Relaxed structures from a DFT study of an ordered monolayer of the amine C12H27N (R-NH2 → RNH2*, R = dodecyl) on bare θ-TaN(0001), ending in Ta

They can include metastable forms, forms that only their symmetry keeps from distorting, and reference structures, such as a clean host or a free molecule. Many lattices were held, and may come from another functional. Learned potentials proposed many of the starting structures, and made any amorphous part.

A slab (24 C, 54 H, 17 N and 20 Ta atoms), relaxed in rev-vdW-DF2 with the first 15 atoms held:
115
Lattice="-7.6124 1.465 0 -2.5375 -4.395 0 0 0 48" pbc="T T F"
Ta -5.075 -2.93 1
Ta -7.612 -1.465 1
Ta -2.538 -1.465 1
Ta -5.075 0 1
Ta 0 0 1
N -6.767 -2.93 2.44
N -1.692 -2.93 2.44
N -4.229 -1.465 2.44
N -6.767 0 2.44
N -1.692 0 2.44
Ta -5.075 -2.93 3.88
Ta -7.612 -1.465 3.88
Ta -2.538 -1.465 3.88
Ta -5.075 0 3.88
Ta 0 0 3.88
N -6.766 -2.928 5.333
N -9.301 -1.465 5.329
N -4.231 -1.466 5.329
N -6.767 -0.003 5.33
N -1.693 0.002 5.328
Ta -2.538 -4.394 6.778
Ta -5.078 -2.928 6.787
Ta -7.61 -1.466 6.791
Ta -2.537 -1.464 6.777
Ta -5.075 -0.001 6.785
N -6.761 -2.92 8.221
N -9.293 -1.463 8.198
N -4.235 -1.476 8.201
N -6.771 -0.009 8.201
N -1.699 0.009 8.198
Ta -10.135 -2.93 9.629
Ta -2.546 -1.467 9.63
Ta -5.075 0.012 9.642
Ta -5.066 -2.955 9.75
Ta -7.64 -1.465 9.773
H -8.094 -0.191 12.04
N -4.918 -3.089 12.076
H -3.88 -3.102 12.057
N -7.621 -1.11 12.118
H -6.646 -0.883 12.356
H -2.454 -0.747 12.381
H -5.19 -2.199 12.508
H -3.992 0.071 12.572
C -2.918 0.159 12.825
H -7.955 -3.01 12.935
H -9.352 -1.952 12.897
C -8.269 -1.97 13.128
C -2.704 0.207 14.33
C -8.009 -1.592 14.589
H -1.62 0.181 14.558
H -5.615 -3.229 14.738
H -3.024 -1.912 14.653
H -6.918 -1.543 14.775
H -4.487 -0.932 14.765
H -8.397 -0.577 14.799
C -3.411 -0.948 15.035
H -9.739 -2.649 15.334
H -5.738 0.77 15.257
C -8.648 -2.618 15.528
C -3.272 -0.893 16.553
H -2.197 -0.903 16.821
H -3.592 -3.001 16.926
H -3.66 0.077 16.92
C -8.421 -2.399 17.025
H -5.059 -2.024 16.995
H -7.334 -2.364 17.239
C -3.987 -2.029 17.276
H -8.818 -1.412 17.329
H -6.13 -0.087 17.544
H -7.619 0.853 17.615
C -6.538 0.892 17.859
C -3.862 -1.941 18.794
H -2.789 -1.926 19.072
H -4.271 -0.973 19.142
H -4.15 -4.049 19.18
H -5.632 -3.095 19.244
C -6.378 1.037 19.373
C -4.56 -3.081 19.527
H -7.839 -3.324 19.632
H -9.332 -2.388 19.702
H -6.63 -1.067 19.813
H -8.126 -0.134 19.875
C -7.051 -0.098 20.146
C -4.439 -2.991 21.046
H -3.368 -2.969 21.328
H -4.858 -2.027 21.392
H -2.174 -0.706 21.42
H -3.664 0.234 21.476
C -6.92 0.015 21.665
C -2.596 0.255 21.771
H -5.847 0.043 21.941
H -7.338 0.982 22.002
H -7.189 -2.093 22.076
H -8.678 -1.152 22.143
C -7.605 -1.126 22.418
C -2.496 0.326 23.294
H -3.967 -4.043 23.593
H -2.746 -1.791 23.629
H -5.467 -3.116 23.651
H -4.249 -0.874 23.667
C -7.475 -1.029 23.939
C -3.19 -0.844 23.987
H -6.402 -1.024 24.217
H -7.795 -3.131 24.319
H -7.874 -0.056 24.284
H -9.256 -2.151 24.435
C -8.178 -2.161 24.686
C -3.116 -0.781 25.511
H -2.069 -0.745 25.854
H -3.62 0.118 25.898
H -3.591 -1.66 25.978
C -8.004 -2.075 26.201
H -6.936 -2.091 26.478
H -8.432 -1.142 26.6
H -8.496 -2.916 26.717

A slab (24 C, 54 H, 17 N and 20 Ta atoms), relaxed in rev-vdW-DF2 with the first 15 atoms held:
115
Lattice="-7.6124 1.465 0 -2.5375 -4.395 0 0 0 48" pbc="T T F"
Ta -5.075 -2.93 1
Ta -7.612 -1.465 1
Ta -2.538 -1.465 1
Ta -5.075 0 1
Ta 0 0 1
N -6.767 -2.93 2.44
N -1.692 -2.93 2.44
N -4.229 -1.465 2.44
N -6.767 0 2.44
N -1.692 0 2.44
Ta -5.075 -2.93 3.88
Ta -7.612 -1.465 3.88
Ta -2.538 -1.465 3.88
Ta -5.075 0 3.88
Ta 0 0 3.88
N -6.766 -2.928 5.332
N -9.301 -1.465 5.328
N -4.231 -1.466 5.329
N -6.767 -0.003 5.329
N -1.693 0.002 5.328
Ta -2.538 -4.394 6.778
Ta -5.078 -2.928 6.788
Ta -7.609 -1.466 6.79
Ta -2.537 -1.466 6.777
Ta -5.075 0 6.783
N -6.763 -2.921 8.222
N -9.294 -1.468 8.202
N -4.236 -1.473 8.197
N -6.771 -0.011 8.2
N -1.698 0.007 8.195
Ta -2.547 -1.459 9.633
Ta -5.068 0.011 9.638
Ta -7.61 1.446 9.632
Ta -5.051 -2.94 9.756
Ta -7.638 -1.454 9.764
H -4.266 -3.833 12.058
N -4.806 -2.948 12.093
H -8.896 -1.696 12.068
N -7.867 -1.619 12.138
H -7.537 -2.566 12.363
H -3.065 -1.851 12.387
H -5.702 -3.173 12.539
H -4.542 -0.928 12.576
C -4.083 -1.902 12.831
H -6.404 -0.352 12.941
H -8.028 0.304 12.903
C -7.458 -0.616 13.137
C -4.013 -2.106 14.337
H -3.455 -3.035 14.565
C -7.647 -1.026 14.6
H -5.03 -2.255 14.746
H -2.33 -0.778 14.657
H -7.144 -1.995 14.786
H -8.718 -1.197 14.816
H -3.906 0.006 14.773
C -3.358 -0.92 15.04
H -6.017 0.222 15.263
H -7.593 1.001 15.345
C -7.074 0.041 15.538
C -3.335 -1.073 16.557
H -2.791 -2.001 16.822
H -4.369 -1.221 16.923
H -1.665 0.25 16.938
H -5.78 -3.356 17.006
C -7.147 -0.268 17.034
H -6.633 -1.227 17.243
H -8.199 -0.418 17.34
C -2.706 0.109 17.285
H -9.553 -2.589 17.626
H -5.461 0.979 17.557
C -6.515 0.848 17.871
C -2.725 -0.049 18.803
H -2.202 -0.987 19.079
H -3.769 -0.18 19.147
H -3.58 -3.145 19.201
H -5.146 -2.335 19.255
C -6.565 0.637 19.385
C -4.626 -3.271 19.541
H -6.057 -0.312 19.647
H -7.615 0.513 19.711
H -7.408 -2.487 19.829
H -8.963 -1.657 19.881
C -8.459 -2.605 20.159
C -4.653 -3.42 21.061
H -1.605 0.035 21.348
H -5.7 -3.533 21.402
H -2.957 -2.135 21.439
H -4.512 -1.306 21.485
C -8.497 -2.767 21.679
C -4.003 -2.244 21.786
H -9.546 -2.879 22.014
H -5.456 0.683 21.961
H -6.797 -1.489 22.084
H -8.352 -0.658 22.142
C -7.845 -1.602 22.425
C -4.021 -2.358 23.31
H -3.519 -3.298 23.616
H -2.302 -1.096 23.641
H -5.065 -2.448 23.664
H -3.839 -0.238 23.672
C -7.867 -1.749 23.948
C -3.345 -1.173 23.998
H -7.344 -2.682 24.237
H -8.911 -1.874 24.294
H -6.193 -0.432 24.311
H -7.763 0.36 24.416
C -7.226 -0.57 24.681
C -3.365 -1.258 25.522
H -2.884 -2.187 25.873
H -4.396 -1.256 25.909
H -2.832 -0.411 25.985
C -7.214 -0.741 26.199
H -6.675 -1.658 26.49
H -8.236 -0.821 26.6
H -6.724 0.108 26.701

A slab (24 C, 54 H, 17 N and 20 Ta atoms), relaxed in rev-vdW-DF2 with the first 15 atoms held:
115
Lattice="-7.6124 1.465 0 -2.5375 -4.395 0 0 0 48" pbc="T T F"
Ta -5.075 -2.93 1
Ta -7.612 -1.465 1
Ta -2.538 -1.465 1
Ta -5.075 0 1
Ta 0 0 1
N -6.767 -2.93 2.44
N -1.692 -2.93 2.44
N -4.229 -1.465 2.44
N -6.767 0 2.44
N -1.692 0 2.44
Ta -5.075 -2.93 3.88
Ta -7.612 -1.465 3.88
Ta -2.538 -1.465 3.88
Ta -5.075 0 3.88
Ta 0 0 3.88
N -6.767 -2.933 5.33
N -1.694 -2.928 5.328
N -4.228 -1.463 5.333
N -6.763 0 5.329
N -1.694 -0.002 5.329
Ta -5.075 -2.931 6.785
Ta -7.614 -1.465 6.777
Ta -2.54 -1.463 6.789
Ta -5.072 0 6.79
Ta 0.001 0 6.778
N -6.768 -2.938 8.201
N -1.702 -2.922 8.199
N -4.222 -1.457 8.221
N -6.757 0.003 8.194
N -1.697 -0.01 8.203
Ta -2.549 -4.392 9.636
Ta -5.065 -2.908 9.645
Ta -7.593 -1.458 9.625
Ta -2.524 -1.493 9.756
Ta -5.107 -0.003 9.766
H -7.36 -2.98 11.991
H -1.432 -1.96 12.085
N -2.374 -1.534 12.119
N -5.001 0.397 12.078
H -2.233 -0.559 12.419
H -4.125 -0.006 12.421
H -7.009 0.545 12.564
H -4.317 -2.129 12.655
H -3.073 -3.354 12.849
C -3.281 -2.282 13.019
C -6.093 0.139 13.032
H -6.248 -0.955 13.086
H -8.348 -2.543 14.313
C -5.87 0.75 14.413
C -3.155 -1.901 14.494
H -3.151 -0.795 14.578
H -4.897 0.425 14.828
H -5.264 -2.184 14.897
H -2.181 -2.237 14.895
H -7.961 0.689 14.937
H -4.255 -3.557 15.366
C -4.293 -2.451 15.359
C -6.995 0.372 15.374
H -7.049 -0.732 15.452
H -9.394 -2.325 16.711
C -4.253 -1.928 16.795
H -4.27 -0.821 16.774
C -6.858 0.965 16.776
H -6.366 -2.183 17.195
H -5.875 0.687 17.204
H -3.287 -2.203 17.261
H -1.34 -0.711 17.262
H -5.364 -3.535 17.732
C -5.399 -2.43 17.674
C -7.973 0.504 17.713
H -7.95 -0.601 17.785
H -5.411 -0.743 19.029
H -2.859 -3.656 19.054
C -5.367 -1.848 19.089
C -0.286 -0.366 19.118
H -7.472 -2.118 19.515
H -4.394 -2.085 19.561
H -2.384 -0.631 19.57
H -6.918 0.856 19.572
C -6.498 -2.351 19.986
C -1.405 -0.86 20.034
H -6.452 -3.456 20.051
H -1.358 -1.964 20.104
H -6.511 -0.657 21.332
H -3.944 -3.554 21.37
C -6.461 -1.761 21.397
C -1.358 -0.263 21.439
H -8.563 -2.036 21.826
H -5.486 -1.991 21.866
H -3.458 -0.538 21.884
H -0.38 -0.491 21.903
C -7.588 -2.268 22.297
C -2.479 -0.764 22.35
H -7.54 -3.372 22.36
H -2.427 -1.867 22.42
H -7.602 -0.575 23.643
H -5.014 -3.454 23.68
C -7.557 -1.679 23.708
C -2.433 -0.163 23.754
H -2.047 -3.401 24.114
H -6.586 -1.912 24.184
H -4.53 -0.417 24.204
H -1.456 -0.392 24.22
C -8.696 -2.176 24.599
C -3.555 -0.649 24.672
H -6.119 1.116 24.663
H -3.513 -1.751 24.751
H -6.049 -3.325 26.014
C -8.665 -1.579 26.006
H -8.672 -0.478 25.967
C -3.491 -0.031 26.068
H -7.756 -1.884 26.549
H -9.533 -1.899 26.604
H -2.562 -0.317 26.587
H -4.336 -0.352 26.697

A slab (12 C, 27 H, 10 N and 12 Ta atoms), relaxed in rev-vdW-DF2 with the first 9 atoms held:
61
Lattice="2.5375 4.395 0 -5.0749 0 0 0 0 48" pbc="T T F"
Ta 0 0 1
Ta -2.538 1.465 1
Ta 0 2.93 1
N -1.692 0 2.44
N 0.846 1.465 2.44
N -1.692 2.93 2.44
Ta 0 0 3.88
Ta -2.538 1.465 3.88
Ta 0 2.93 3.88
N 0.845 1.467 5.33
N -1.689 2.93 5.33
N 0.844 4.393 5.33
Ta -2.538 1.466 6.782
Ta 0 2.93 6.787
Ta 2.536 4.394 6.781
N 0.839 1.472 8.203
N -1.682 2.93 8.201
N 0.84 4.388 8.204
Ta -2.535 1.46 9.642
Ta -2.534 4.394 9.64
Ta 0.004 2.933 9.765
N -0.045 2.801 12.09
H -0.651 1.969 12.173
H -3.237 1.949 12.342
H -0.6 3.618 12.377
C 1.175 2.641 12.904
H 1.7 3.615 12.915
H 0.348 1.156 14.225
H -2.197 1.133 14.331
C 0.944 2.087 14.307
H 0.341 2.787 14.917
C -2.807 1.771 15.003
H -2.224 2.705 15.137
H -3.556 0.14 16.205
H -1.029 0.101 16.298
C -2.964 1.066 16.349
C -1.629 0.713 17.001
H -3.559 1.698 17.036
H -1.044 1.64 17.165
H 0.181 3.431 18.158
H -2.371 3.401 18.267
C 0.764 4.359 18.324
H -2.375 0.571 19.028
C 2.101 4.006 18.972
H 0.145 0.54 19.14
H -3.698 2.325 20.126
H -1.181 2.291 20.252
C -3.119 3.255 20.294
C -1.783 2.908 20.948
H 1.35 3.86 20.995
H -1.2 3.838 21.102
H -2.516 1.249 22.133
H -0.002 1.194 22.239
C -1.927 2.177 22.283
C -0.589 1.827 22.931
H -2.519 2.8 22.98
H 0 2.754 23.064
H -1.318 0.185 24.171
C -0.741 1.12 24.277
H 0.236 0.863 24.716
H -1.277 1.757 25

A slab (12 C, 27 H, 10 N and 12 Ta atoms), relaxed in rev-vdW-DF2 with the first 9 atoms held:
61
Lattice="2.5375 4.395 0 -5.0749 0 0 0 0 48" pbc="T T F"
Ta 0 0 1
Ta -2.538 1.465 1
Ta 0 2.93 1
N -1.692 0 2.44
N 0.846 1.465 2.44
N -1.692 2.93 2.44
Ta 0 0 3.88
Ta -2.538 1.465 3.88
Ta 0 2.93 3.88
N 0.844 1.468 5.33
N -1.69 2.93 5.33
N 0.844 4.393 5.33
Ta -0.001 0 6.782
Ta -2.538 1.466 6.782
Ta -0.002 2.931 6.788
N 0.84 1.477 8.203
N -1.685 2.93 8.202
N 0.837 4.387 8.204
Ta -0.01 0.001 9.636
Ta -2.542 1.469 9.641
Ta 0.016 2.925 9.772
N -0.208 3.008 12.096
H -1.02 3.647 12.074
H -0.582 2.079 12.33
H 1.4 4.235 12.622
H -2.796 1.945 12.842
C 0.77 3.463 13.109
C -3.425 2.352 13.659
H 0.233 3.941 13.949
H -4.057 1.513 14.013
H -1.962 3.725 14.467
H -0.954 1.454 14.776
C -2.585 2.881 14.824
C -1.688 1.849 15.501
H 1.812 3.314 15.584
H -2.3 0.98 15.815
H -0.377 3.305 16.422
H -4.33 1.078 16.681
C -0.96 2.411 16.722
C -0.028 1.409 17.4
H -1.706 2.773 17.455
H -0.602 0.499 17.665
H 1.2 2.885 18.402
H -2.687 0.683 18.623
C 0.641 1.962 18.657
C -3.488 0.97 19.331
H -0.138 2.275 19.379
H -4.04 0.035 19.553
H -2.321 2.444 20.404
H -1.097 0.257 20.609
C -2.867 1.505 20.622
C -1.922 0.516 21.301
H -3.674 1.784 21.326
H 0.076 3.962 21.492
H -0.795 1.979 22.425
C -1.338 1.034 22.617
H -2.103 4.158 22.626
C -0.403 0.032 23.291
H -2.163 1.295 23.304
H 1.601 3.495 23.541
H 0.024 0.433 24.224

A slab (12 C, 27 H, 10 N and 12 Ta atoms), relaxed in rev-vdW-DF2 with the first 9 atoms held:
61
Lattice="2.5375 4.395 0 -5.0749 0 0 0 0 48" pbc="T T F"
Ta 0 0 1
Ta -2.538 1.465 1
Ta 0 2.93 1
N -1.692 0 2.44
N 0.846 1.465 2.44
N -1.692 2.93 2.44
Ta 0 0 3.88
Ta -2.538 1.465 3.88
Ta 0 2.93 3.88
N 0.844 1.467 5.33
N -1.689 2.93 5.33
N 0.844 4.393 5.33
Ta 0 0 6.781
Ta -2.539 1.465 6.781
Ta 0 2.931 6.788
N 0.84 1.474 8.203
N -1.683 2.93 8.201
N 0.843 4.387 8.203
Ta 0.002 0.003 9.641
Ta -2.53 1.467 9.638
Ta -0.012 2.925 9.773
N 0.182 2.946 12.118
H 0.878 2.186 12.152
H 0.694 3.827 12.262
H -2.265 4.19 12.403
H -1.506 1.929 12.816
C -0.857 2.764 13.151
C -1.695 4.017 13.342
H -3.557 0.497 13.442
H -0.392 2.478 14.117
H -1.031 0.067 14.361
C -2.615 3.943 14.571
H -2.884 2.889 14.78
H -4.19 1.207 15.528
C -4.528 0.191 15.813
H -1.075 4.039 16.108
H -1.421 0.546 16.645
C -0.399 0.322 17.012
H 0.06 2.388 17.386
H 2.066 3.756 17.556
C 0.032 1.44 17.96
H -4.002 1.263 18.295
H -1.921 1.694 18.855
C -0.864 1.632 19.182
H -0.621 3.774 19.306
H -0.799 0.745 19.841
C -0.511 2.893 19.969
H 0.561 2.862 20.248
H -2.424 3.104 20.959
C -1.349 3.1 21.229
H -3.715 0.861 21.296
H -1.213 2.237 21.908
C -1.009 4.393 21.969
H -2.464 0.009 22.204
H -0.348 0.184 23.026
C -4.341 0.198 23.26
H 0.911 2.372 23.334
H -1.629 3.733 23.932
C -3.988 1.497 23.982
H -2.924 1.51 24.271
H 0.49 1.63 24.898

A slab (24 C, 54 H, 23 N and 28 Ta atoms), relaxed in rev-vdW-DF2 with the first 21 atoms held:
129
Lattice="-10.1499 2.93 0 -2.5375 -4.395 0 0 0 48" pbc="T T F"
Ta -5.075 -2.93 1
Ta -7.612 -1.465 1
Ta -2.538 -1.465 1
Ta -10.15 0 1
Ta -5.075 0 1
Ta 0 0 1
Ta -7.612 1.465 1
N -6.767 -2.93 2.44
N -1.692 -2.93 2.44
N -9.304 -1.465 2.44
N -4.229 -1.465 2.44
N -6.767 0 2.44
N -1.692 0 2.44
N -9.304 1.465 2.44
Ta -5.075 -2.93 3.88
Ta -7.612 -1.465 3.88
Ta -2.538 -1.465 3.88
Ta -10.15 0 3.88
Ta -5.075 0 3.88
Ta 0 0 3.88
Ta -7.612 1.465 3.88
N -6.769 -2.929 5.33
N -1.693 -2.933 5.331
N -9.302 -1.465 5.331
N -4.229 -1.465 5.326
N -6.769 -0.002 5.331
N -1.689 -0.002 5.33
N -9.305 1.467 5.331
Ta -5.075 -2.93 6.777
Ta -7.613 -1.465 6.79
Ta -2.535 -1.468 6.781
Ta -10.15 0.001 6.785
Ta -5.078 0.001 6.781
Ta 0 -0.001 6.79
Ta -7.613 1.466 6.785
N -6.768 -2.926 8.202
N -1.699 -2.938 8.209
N -9.294 -1.468 8.207
N -4.229 -1.467 8.186
N -6.774 -0.008 8.208
N -1.683 -0.004 8.205
N -9.309 1.474 8.21
Ta -5.086 -2.95 9.64
Ta -10.15 -0.004 9.643
Ta -5.048 -0.013 9.646
Ta -7.604 1.464 9.649
Ta -2.558 -1.45 9.654
Ta -2.537 -4.388 9.771
Ta -7.614 -1.445 9.772
H -7.351 -2.68 12.111
N -7.341 -1.648 12.082
H -10.149 1.774 12.128
N -10.16 2.805 12.093
H -6.356 -1.38 12.236
H -11.745 -1.286 12.342
H -3.365 -1.891 12.576
H -2.001 0.319 12.575
H -9.247 -1.098 12.739
H -7.898 0.994 12.695
C -3.545 -3.99 13.056
C -8.216 -1.091 13.142
C -3.281 -2.549 13.466
C -7.833 0.316 13.571
H -2.243 -2.447 13.844
H -6.775 0.334 13.901
H -8.193 -1.758 14.025
H -1.016 -0.232 13.962
H -5.303 -2.218 14.16
H -4.209 0.031 14.221
H -9.799 0.753 14.357
C -4.269 -2.112 14.548
H -11.064 -1.467 14.464
C -8.746 0.782 14.707
C -4.066 -0.686 15.056
C -8.446 2.171 15.267
H -4.205 -2.81 15.406
H -3.016 -0.558 15.386
H -8.694 0.048 15.535
H -9.934 -2.183 15.614
H -6.056 -0.456 15.887
H -7.48 -2.581 15.968
H -1.697 -2.633 16.132
H -10.431 2.434 16.091
C -5.003 -0.338 16.213
C -9.378 2.548 16.419
C -4.804 1.068 16.776
H -4.861 -1.077 17.026
C -11.711 -0.431 16.954
H -6.292 -3.209 17.11
H -9.247 1.821 17.245
H -10.664 -0.311 17.294
H -6.796 1.26 17.602
H -8.243 -0.854 17.688
H -3.559 -3.152 17.76
H -2.482 -0.869 17.823
C -5.747 1.39 17.934
C -2.512 -3.016 18.099
C -8.105 -1.597 18.499
C -2.337 -1.6 18.643
H -5.598 0.649 18.742
H -7.059 -1.469 18.844
H -2.371 -3.744 18.923
H -1.293 -1.464 18.985
H -10.106 -1.407 19.299
H -4.339 -1.396 19.437
H -9.026 0.873 19.411
C -9.063 -1.28 19.647
H -3.22 0.877 19.557
C -3.295 -1.274 19.789
C -8.887 0.126 20.218
C -3.111 0.128 20.365
H -8.924 -2.022 20.456
H -3.164 -2.02 20.598
H -7.844 0.254 20.568
H -2.075 0.237 20.739
H -10.887 0.312 21.018
H -5.125 0.359 21.113
H -9.811 2.611 21.147
H -6.514 -1.77 21.306
C -9.846 0.44 21.367
C -4.09 0.454 21.493
C -9.66 1.848 21.93
C -6.419 -2.548 22.082
H -9.703 -0.304 22.172
H -3.993 -0.306 22.29
H -8.641 1.984 22.327
H -5.413 -2.452 22.521
H -10.369 2.061 22.746
H -7.153 -2.324 22.873

A slab (24 C, 54 H, 23 N and 28 Ta atoms), relaxed in rev-vdW-DF2 with the first 21 atoms held:
129
Lattice="-10.1499 2.93 0 -2.5375 -4.395 0 0 0 48" pbc="T T F"
Ta -5.075 -2.93 1
Ta -7.612 -1.465 1
Ta -2.538 -1.465 1
Ta -10.15 0 1
Ta -5.075 0 1
Ta 0 0 1
Ta -7.612 1.465 1
N -6.767 -2.93 2.44
N -1.692 -2.93 2.44
N -9.304 -1.465 2.44
N -4.229 -1.465 2.44
N -6.767 0 2.44
N -1.692 0 2.44
N -9.304 1.465 2.44
Ta -5.075 -2.93 3.88
Ta -7.612 -1.465 3.88
Ta -2.538 -1.465 3.88
Ta -10.15 0 3.88
Ta -5.075 0 3.88
Ta 0 0 3.88
Ta -7.612 1.465 3.88
N -6.767 -2.93 5.325
N -1.692 -2.929 5.331
N -9.307 -1.467 5.331
N -4.227 -1.467 5.33
N -6.77 0.002 5.331
N -1.692 -0.003 5.33
N -9.302 1.465 5.331
Ta -2.537 -4.394 6.785
Ta -5.073 -2.934 6.779
Ta -7.617 -1.463 6.781
Ta -2.538 -1.466 6.789
Ta -10.15 0.001 6.787
Ta -5.075 0 6.777
Ta -7.613 1.466 6.793
N -6.767 -2.932 8.183
N -1.697 -2.923 8.21
N -9.31 -1.471 8.212
N -4.224 -1.469 8.201
N -6.77 0.006 8.202
N -1.696 -0.009 8.206
N -9.296 1.464 8.21
Ta -5.105 -2.917 9.648
Ta -7.585 -1.476 9.649
Ta -5.091 -0.025 9.638
Ta -0.004 -0.005 9.647
Ta -10.14 0.001 9.655
Ta -2.528 -1.466 9.763
Ta -7.613 1.477 9.782
N -2.82 -1.567 12.065
H -6.769 0.391 12.082
N -7.26 1.3 12.115
H -2.547 -2.555 12.176
H -3.845 -1.532 12.167
H -9.085 -2.387 12.342
H -5.388 -3.161 12.452
H -9.248 0.904 12.627
H -1.132 -0.529 12.729
H -11.026 -0.989 12.948
C -2.16 -0.727 13.087
C -8.34 1.271 13.139
C -2.887 0.581 13.35
H -3.965 0.392 13.518
C -11.122 -1.748 13.753
H -8.078 0.549 13.937
H -2.093 -1.288 14.037
H -5.401 -1.073 14.113
H -9.634 2.698 14.096
H -3.744 -2.939 14.39
C -4.823 -3.116 14.566
H -9.162 -1.373 14.654
H -10.455 0.744 14.763
C -5.483 -1.795 14.95
C -10.231 -1.388 14.948
H -6.568 -1.948 15.109
H -2.333 0.595 15.437
C -10.637 -0.032 15.526
H -11.735 -0.038 15.686
H -7.788 2.223 15.724
H -5.271 0.877 15.865
H -3.76 -1.111 16.058
C -4.852 -1.217 16.215
H -10.233 2.514 16.485
C -5.423 0.124 16.661
H -8.871 0.418 16.711
H -6.52 0.038 16.791
C -9.972 0.397 16.833
H -4.963 -1.952 17.037
H -1.427 -1.176 17.337
C -10.47 1.775 17.274
H -7.638 -1.664 17.649
H -10.178 -0.348 17.625
H -3.696 0.662 17.846
C -4.797 0.613 17.966
H -2.537 -2.945 18.2
C -7.855 -2.423 18.424
H -8.959 -2.462 18.505
C -9.912 2.266 18.607
H -8.805 2.285 18.563
H -4.979 -0.138 18.76
H -3.925 -3.686 19.003
C -2.816 -3.671 18.989
H -10.169 1.545 19.406
H -7.511 0.154 19.466
H -6.162 -1.954 19.686
C -7.268 -1.976 19.761
H -2.513 -1.059 19.957
C -7.773 -0.611 20.223
C -2.304 -3.181 20.342
H -8.88 -0.625 20.264
H -11.346 -0.241 20.333
H -7.5 -2.734 20.533
H -3.927 -1.797 20.716
C -2.819 -1.794 20.726
H -2.59 -3.907 21.126
H -7.475 1.96 21.299
H -6.118 -0.18 21.54
C -7.224 -0.188 21.585
H -5.081 -3.583 21.732
C -7.735 1.18 22.033
C -2.329 -1.33 22.099
H -1.223 -1.337 22.108
H -8.833 1.176 22.133
H -7.491 -0.954 22.337
H -3.942 0.071 22.54
C -2.841 0.059 22.48
H -2.643 -2.066 22.862
H -7.312 1.477 23.006
H -2.451 0.382 23.458

A slab (24 C, 54 H, 23 N and 28 Ta atoms), relaxed in rev-vdW-DF2 with the first 21 atoms held:
129
Lattice="-5.0749 5.86 0 -7.6124 -1.465 0 0 0 48" pbc="T T F"
Ta -5.075 0 1
Ta 0 0 1
Ta -7.612 1.465 1
Ta -2.538 1.465 1
Ta -10.15 2.93 1
Ta -5.075 2.93 1
Ta -7.612 4.395 1
N -6.767 0 2.44
N -1.692 0 2.44
N -9.304 1.465 2.44
N -4.229 1.465 2.44
N -6.767 2.93 2.44
N -9.304 4.395 2.44
N -4.229 4.395 2.44
Ta -5.075 0 3.88
Ta 0 0 3.88
Ta -7.612 1.465 3.88
Ta -2.538 1.465 3.88
Ta -10.15 2.93 3.88
Ta -5.075 2.93 3.88
Ta -7.612 4.395 3.88
N -6.768 0.003 5.33
N -1.692 0 5.327
N -9.302 1.468 5.335
N -4.229 1.466 5.327
N -6.768 2.928 5.331
N -9.305 4.392 5.331
N -4.225 4.394 5.331
Ta -7.611 -1.465 6.778
Ta -5.078 0 6.777
Ta -7.613 1.468 6.795
Ta -2.534 1.468 6.781
Ta -10.147 2.929 6.796
Ta -5.074 2.931 6.781
Ta -7.615 4.392 6.782
N -6.771 0.007 8.202
N -1.694 -0.003 8.186
N -9.297 1.475 8.233
N -4.23 1.466 8.184
N -6.77 2.923 8.212
N -9.307 4.387 8.209
N -4.216 4.392 8.208
Ta -5.064 -0.002 9.633
Ta -2.568 1.451 9.646
Ta -5.088 5.844 9.636
Ta -5.074 2.941 9.654
Ta -7.59 4.414 9.658
Ta -7.594 1.448 9.767
Ta -10.144 2.944 9.777
H -11.229 3.566 11.963
H -8.517 0.533 12.098
N -7.75 1.223 12.071
N -10.383 3.003 12.175
H -6.087 0.006 12.309
H -3.146 3.52 12.331
H -8.122 2.109 12.429
H -3.964 -0.473 12.591
H -5.793 2.718 12.571
C -6.62 0.759 12.919
H -7.751 4.253 12.927
H -4.644 1.564 13.225
C -5.691 1.901 13.318
C -8.717 4.627 13.326
C -9.753 3.507 13.434
H -7.012 0.248 13.823
H -9.302 2.641 13.954
H -2.654 1.312 14.101
H -10.561 3.856 14.1
H -5.094 4.389 14.32
H -1.427 0.145 14.603
C -3.465 -0.607 14.715
C -5.923 2.444 14.726
C -2.439 0.521 14.847
H -6.962 2.806 14.84
H -3.914 3.193 14.863
H -4.45 -0.221 15.046
C -4.941 3.565 15.045
H -8.282 4.46 15.447
H -5.806 1.625 15.465
H -9.29 1.614 15.782
H -6.766 -1.266 15.997
H -8.054 0.455 16.277
C -2.457 1.116 16.26
C -9.084 0.795 16.498
H -3.482 1.469 16.487
H -10.619 3.422 16.494
C -5.023 4.106 16.469
C -11.643 3.776 16.718
H -6.051 4.455 16.68
H -2.256 0.31 16.993
H -4.831 3.284 17.186
H -8.398 3.33 17.46
H -5.85 0.436 17.628
C -9.141 1.351 17.923
H -7.143 2.186 17.94
H -4.598 -0.712 18.102
H -10.174 1.678 18.147
C -11.679 4.335 18.137
C -8.175 2.51 18.171
C -5.623 -0.374 18.349
H -7.63 -1.187 18.377
H -8.926 0.536 18.642
H -11.454 3.523 18.855
H -7.52 5.044 19.135
H -4.945 2.171 19.27
C -8.23 3.054 19.6
H -6.243 3.921 19.606
H -3.66 1.047 19.711
C -5.647 0.189 19.768
H -9.264 3.367 19.833
C -7.28 4.227 19.844
H -6.677 0.51 20.016
C -4.688 1.359 19.978
H -7.996 2.24 20.313
H -5.405 -0.619 20.487
H -1.586 0.928 20.793
H -4.048 3.926 20.906
C -7.335 4.77 21.273
H -5.361 5.703 21.329
C -4.704 1.908 21.405
H -2.73 2.84 21.392
C -1.342 0.111 21.493
H -8.378 5.047 21.512
C -3.778 3.109 21.596
H -5.739 2.189 21.669
H -7.068 3.964 21.981
H -4.421 1.104 22.109
H -1.431 0.511 22.516
H -3.83 3.506 22.621
